DFT results

* Sn$_{3}$Ge$_{4}$C (space group P3m1, No. 156), -1.5% biaxial strain in the (10-10) plane: DFT-LDA D(E) averaged from about 0.2 eV below to about 0.2 eV above E$_{F}$ 0.088 states/eV per atom, E$_{strained}$ − E$_{unstrained}$ 5.203 meV per atom, mean biaxial stress (tension positive) -2.450 GPa
* Cu$_{2}$CoTi (space group Pmmm, No. 47), +0.75% uniaxial strain along [100]: WC D(E) averaged from about 0.2 eV below to about 0.2 eV above E$_{F}$ 0.644 states/eV per atom, average Fermi velocity 3.067 10⁵ m/s, spin polarization ratio near the Fermi energy -20.94 %, largest atomic spin magnetic moment 0.577 μB
* InGaNAs (space group R3m), -2% biaxial strain in the (11-20) plane: DFT-LDA D(E) averaged from about 0.2 eV below to about 0.2 eV above E$_{F}$ 0.281 states/eV per atom, mean biaxial stress (tension positive) -2.446 GPa
* GaSe (space group P63/mmc), started as wurtzite: DFT-LDA D(E) averaged from about 0.2 eV below to about 0.2 eV above E$_{F}$ 0.331 states/eV per atom, average Fermi velocity 6.085 10⁵ m/s
* ordered W$_{2}$Ga$_{0.5}$Al$_{0.5}$C (space group P-6m2, No. 187), +1% uniaxial strain along [0001], other dimensions held: SCAN D(E) averaged from about 0.2 eV below to about 0.2 eV above E$_{F}$ 0.537 states/eV per atom
* ordered W$_{0.5}$Mo$_{0.5}$ (space group Cmmm, No. 65): rSCAN D(E) averaged from about 0.2 eV below to about 0.2 eV above E$_{F}$ 0.501 states/eV per atom, average Fermi velocity 8.145 10⁵ m/s
* Sr2TiNbO6 (space group P4/mmm), +2.4% biaxial strain in the (100) plane: DFT-LDA D(E) averaged from about 0.2 eV below to about 0.2 eV above E$_{F}$ 0.220 states/eV per atom
* Co2GdGe2 (space group I4/mmm): DFT (r2SCAN) D(E) averaged from about 0.2 eV below to about 0.2 eV above E$_{F}$ 0.544 states/eV per atom, largest atomic spin magnetic moment 6.822 μB
* Co$_{2}$LaB$_{2}$ (space group I4/mmm, No. 139), -0.8% biaxial strain in the (001) plane: DFT (r2SCAN) D(E) averaged from about 0.2 eV below to about 0.2 eV above E$_{F}$ 0.421 states/eV per atom, E$_{strained}$ − E$_{unstrained}$ 1.819 meV per atom, mean biaxial stress (tension positive) -2.721 GPa
* Mo$_{3}$HfN$_{4}$ (space group P-3m1, No. 164), -4.5% biaxial strain in the (0001) plane: DFT (r2SCAN) D(E) averaged from about 0.2 eV below to about 0.2 eV above E$_{F}$ 0.329 states/eV per atom, E$_{strained}$ − E$_{unstrained}$ 88.12 meV per atom, mean biaxial stress (tension positive) -33.06 GPa
* ordered HgCaAs$_{0.5}$Sb$_{0.5}$ (space group P4mm, No. 99): DFT (PBEsol) D(E) averaged from about 0.2 eV below to about 0.2 eV above E$_{F}$ 0.180 states/eV per atom
* Nb2CB (space group R-3m): DFT (PBE) D(E) averaged from about 0.2 eV below to about 0.2 eV above E$_{F}$ 0.402 states/eV per atom, average Fermi velocity 4.971 10⁵ m/s
* LiPt6Pd (space group P4/mmm), -2% uniaxial strain along [001]: PW91 D(E) averaged from about 0.2 eV below to about 0.2 eV above E$_{F}$ 1.048 states/eV per atom
* CuTi (space group P-6m2, No. 187), at 2.5 GPa: revPBE D(E) averaged from about 0.2 eV below to about 0.2 eV above E$_{F}$ 1.218 states/eV per atom, average Fermi velocity 2.652 10⁵ m/s
* ZrTe$_{2}$ (zirconium(IV) telluride), atomically thin sheet, +1.5% biaxial strain in its plane: DFT (PBEsol) D(E) averaged from about 0.2 eV below to about 0.2 eV above E$_{F}$ 0.283 states/eV per atom, average in-plane stress (tensile positive) 0.664 N/m
* V2NbN3 (space group P-6), +0.75% biaxial strain in the (0001) plane: rSCAN D(E) averaged from about 0.2 eV below to about 0.2 eV above E$_{F}$ 0.260 states/eV per atom, E$_{strained}$ − E$_{unstrained}$ 2.145 meV per atom, mean biaxial stress (tension positive) 5.092 GPa
* Re3Co3Pt2 (space group P-6m2), +2.25% shear strain between [11-20] and [0001]: DFT (PBEsol) D(E) averaged from about 0.2 eV below to about 0.2 eV above E$_{F}$ 0.974 states/eV per atom, spin polarization ratio near the Fermi energy -22.43 %, largest atomic spin magnetic moment 0.848 μB, E$_{strained}$ − E$_{unstrained}$ 2.649 meV per atom, shear stress 2.861 GPa
* Li3La (space group Fm-3m): DFT (PBE) D(E) averaged from about 0.2 eV below to about 0.2 eV above E$_{F}$ 1.235 states/eV per atom, average Fermi velocity 2.069 10⁵ m/s
* Sn2GePb (space group Pmm2), +1.2% shear strain between [010] and [001]: DFT (PBE) D(E) averaged from about 0.2 eV below to about 0.2 eV above E$_{F}$ 0.132 states/eV per atom
* AlW2 (space group Fmmm): revPBE D(E) averaged from about 0.2 eV below to about 0.2 eV above E$_{F}$ 0.530 states/eV per atom, average Fermi velocity 5.623 10⁵ m/s
* PdPt (space group P-3m1): DFT-LDA D(E) averaged from about 0.2 eV below to about 0.2 eV above E$_{F}$ 2.100 states/eV per atom, average Fermi velocity 2.738 10⁵ m/s
* NbBiSe$_{4}$ (space group P-6m2, No. 187), -2.4% biaxial strain in the (0001) plane: DFT-LDA D(E) averaged from about 0.2 eV below to about 0.2 eV above E$_{F}$ 0.843 states/eV per atom
* NiCo$_{2}$Mo (space group Pmm2, No. 25), on the lattice of MnCo2Ni: RPBE D(E) averaged from about 0.2 eV below to about 0.2 eV above E$_{F}$ 1.133 states/eV per atom, average Fermi velocity 2.538 10⁵ m/s, spin polarization ratio near the Fermi energy -19.00 %, largest atomic spin magnetic moment 1.213 μB
* CsCl-type HgLu (space group Pm-3m, No. 221): DFT (PBEsol) D(E) averaged from about 0.2 eV below to about 0.2 eV above E$_{F}$ 0.686 states/eV per atom, average Fermi velocity 5.370 10⁵ m/s